First-principles data

Sr3Ca4Ag4 (Immm)
functional: r²SCAN
interband ε2 (0.5 eV): 61
interband ε2 (0.75 eV): 43
interband ε2 (1 eV): 30
interband ε2 (1.25 eV): 23
interband ε2 (1.5 eV): 14
interband ε2 (2 eV): 5.3

Ga4Pt3 (C2/m)
functional: r²SCAN
interband ε2 (0.5 eV): 63
interband ε2 (0.75 eV): 52
interband ε2 (1 eV): 34
interband ε2 (1.25 eV): 23
interband ε2 (1.5 eV): 18
interband ε2 (2 eV): 19

BiPd5Mg6 (Immm)
functional: r²SCAN
interband ε2 (0.5 eV): 116
interband ε2 (0.75 eV): 62
interband ε2 (1 eV): 33
interband ε2 (1.25 eV): 22
interband ε2 (1.5 eV): 20
interband ε2 (2 eV): 14

Pd2TeO6 (P4_2/mnm)
functional: r²SCAN
interband ε2 (3 eV): 5.6
interband ε2 (5 eV): 5.2

Zn9Ni2Ca (P6/mmm)
functional: r²SCAN
interband ε2 (0.5 eV): 69
interband ε2 (0.75 eV): 53
interband ε2 (1 eV): 41
interband ε2 (1.25 eV): 37
interband ε2 (1.5 eV): 27
interband ε2 (2 eV): 22

Ga4Sm9 (I4/m)
functional: r²SCAN
interband ε2 (3 eV): 14
interband ε2 (5 eV): 5.4

Al7Cu2LaCa2 (R-3m)
functional: r²SCAN
interband ε2 (0.5 eV): 83
interband ε2 (0.75 eV): 43
interband ε2 (1 eV): 39
interband ε2 (1.25 eV): 37
interband ε2 (1.5 eV): 30
interband ε2 (2 eV): 23

Sn3AlIr2Ca2 (Cm)
functional: r²SCAN
interband ε2 (3 eV): 12
interband ε2 (5 eV): 7.3

Pd2RhSi (Fmmm)
functional: r²SCAN
interband ε2 (0.5 eV): 65
interband ε2 (0.75 eV): 42
interband ε2 (1 eV): 36
interband ε2 (1.25 eV): 33
interband ε2 (1.5 eV): 33
interband ε2 (2 eV): 27

AlPd3La4 (Pmm2)
functional: r²SCAN
interband ε2 (0.5 eV): 76
interband ε2 (0.75 eV): 55
interband ε2 (1 eV): 38
interband ε2 (1.25 eV): 26
interband ε2 (1.5 eV): 20
interband ε2 (2 eV): 14

In7Zr3 (C2/m)
functional: r²SCAN
interband ε2 (3 eV): 19
interband ε2 (5 eV): 12

Ni3Sr2Ge2 (Pmma)
functional: r²SCAN
interband ε2 (3 eV): 6.8
interband ε2 (5 eV): 5.3

Sr2Pt4As2P (I-4m2)
functional: r²SCAN
interband ε2 (3 eV): 11
interband ε2 (5 eV): 6.4

Ir2NiBa (R-3m)
functional: r²SCAN
interband ε2 (3 eV): 9.9
interband ε2 (5 eV): 7.3

Al2La3Ge4 (C2/m)
functional: r²SCAN
interband ε2 (3 eV): 13
interband ε2 (5 eV): 6.9

Mn3Ta2Ge (P6_3/mmc)
functional: r²SCAN
interband ε2 (0.5 eV): 72
interband ε2 (0.75 eV): 58
interband ε2 (1 eV): 52
interband ε2 (1.25 eV): 54
interband ε2 (1.5 eV): 31
interband ε2 (2 eV): 25